Computed values

Compound; Space group; System; Theory; Remark; Result; expt.
AlBNP; R3m; -; HSE06@PBE; -; calculated energy gap 1.55 eV; -
AsB6N3P2; Cm; (001) biaxial strain, ε = +1%; PBEsol; -; "longest B–X distance (X = first-shell neighbor) 1.919 Å; lattice strain Δd/d_0 of the (001) planes -0.202 %"; -
AgCu2I3; I-4m2; -; WC; -; electron effective mass 0.14 m_e; -
Al2N4ScY; C2/m; -; LDA; -; hole conductivity effective mass (directional harmonic mean) 0.476 m_e; -
CrMnO6Ti2; R3; -; PBE; not the ground state; net magnetization 0.73 μ_B/atom; -
ordered SnS0.5Se1.5; P-3m1; (0001) biaxial strain, ε = -1.5%; MACE-MPA-0+D3(BJ) (machine-learned potential); -; "strain energy per atom 4.657 meV per atom; avg. in-plane stress (+ = tension) -2.066 GPa"; -
O3W; P-421m; ε_[110] = +1.5%, uniaxial; PBEsol; without LO-TO splitting; top zone-centre optical mode 1030 cm-1; -
CGeSiSn; Pmm2; -; PBE+SOC; -; calculated energy gap 0.00 eV; -
ordered Cd0.5Hg0.5S; P3m1; P3m1-type order, 17% pairs of dissimilar atoms; PBEsol; -; cell volume per atom 25.1 Å^3/atom; -
AlGa2N3; P63mc; under +1.12% shear between [0001] and [11-20]; PBEsol; -; "mean nearest-neighbour distance 1.917 Å; d_min(Al–first shell) 1.897 Å; longest Al–X distance (X = first-shell neighbor) 1.914 Å"; -
ordered K0.5Li0.5NbO3; R3; -; PBEsol; -; electron effective mass 0.88 m_e; -
YScIn2N4; P2/m; -; PBEsol0; -; calculated energy gap 3.74 eV; -
Ni3Ag3Sn2; Pmm2; -; PBEsol; -; heat of formation 0.02 eV atom⁻¹; -
BaPbZr2O6; Pmm2; -; HSE06@PBE; -; calculated energy gap 4.95 eV; -
CaIn2O6Zr; R32; keeping the PbIn2ZrO6 lattice; PBE; -; calculated minimum direct band gap 2.347 eV; -
perovskite CrLuO3; -; -; LDA+U; not the ground state; net magnetization 0.60 μ_B/atom; -
ordered Sn0.5Ge0.5Se0.5Te0.5; -; sheet, uniaxially strained in-plane by -1.6%, normal to a shortest lattice vector; LDA; -; "strain energy per atom 0.760 meV per atom; 2D uniaxial stress σ (positive in tension) -0.302 N/m"; -
WMoTe4; -; sheet, +2% biaxial strain in its plane; PBEsol; -; "mean nearest-neighbour distance 2.727 Å; thickness between the outermost atoms 3.568 Å; d_min(W–first shell) 2.728 Å; longest W–X distance (X = first-shell neighbor) 2.731 Å"; -
CFeMn2Si; P4/mmm; -; PBEsol; -; net magnetization 0.41 μ_B/atom; -
ordered Mo0.25W0.75; Fm-3m; -; LAK; doubtful: the k-mesh, or the interpolation on it, may be too coarse; "density of states at the Fermi level 0.453 states/eV per atom; Fermi-surface average of v_F 5.279 10⁵ m/s"; -
AlLuO3; I4/mcm; -; SevenNet-0 (machine-learned potential); without LO-TO splitting; top zone-centre optical mode 796 cm-1; -
ordered Ge0.5Sn0.5Se; Pma2; -; MACE-MPA-0 (machine-learned potential); doubtful: it includes the strain energy of another functional's geometry; heat of formation -0.31 eV atom⁻¹; -
FeMnNi6; P4/mmm; -; TPSS; -; "near-Fermi-level density of states (DOS, window half-width ≈ 0.2 eV) 0.661 states/eV per atom; spin polarization near E_F -39.57 %; highest spin moment of any atom 3.282 μ_B"; -
BN; P-6m2; -; LDA; -; "G_Hill 101.3 GPa; polycrystalline Young's modulus (Hill) 247.9 GPa; second-order elastic constant C11 943.1 GPa; second-order elastic constant C12 230.4 GPa; second-order elastic constant C13 0.70 GPa"; "BN (cubic, F-43m): shear modulus 405 GPa (polycrystal, 298 K, binderless sintered, grain size 2-12 um); BN (hexagonal, P63/mmc): Young's modulus 85.91 GPa (ceramic, 296 K, hot-pressed, anisotropic, parallel direction)"